DFT (PBEsol) gives Au<sub>2</sub>AsPSe<sub>8</sub> (C2, no. 5) a theoretical E<sub>gap</sub> of 0.42 eV.
HSE06 hybrid DFT predicts that sodium silver niobium oxide (Na<sub>2</sub>AgNbO<sub>4</sub>) (I-42m, no. 121) has a theoretical E<sub>gap</sub> of 3.39 eV.